| Compound | Space group | System | Method | Total magnetic moment of the 1-atom cell at a tensile strain of 0% [μB] | Total magnetic moment of the 1-atom cell at a tensile strain of 1% [μB] | Total magnetic moment of the 1-atom cell at a tensile strain of 2.5% [μB] | Total magnetic moment of the 1-atom cell at a tensile strain of 5% [μB] | Total magnetic moment of the 1-atom cell at a tensile strain of 7.5% [μB] | Total magnetic moment of the 1-atom cell at a tensile strain of 10% [μB] |
|---|---|---|---|---|---|---|---|---|---|
| iron | Im-3m, cubic | in tension along [110], other stresses relaxed | PBEsol | 2.1 | 2.11 | 2.12 | 2.16 | 2.2 | 2.23 |